At the TM level, NbNi₂Si₂ (I4/mmm) shows a volume of 12.7 Å³/atom.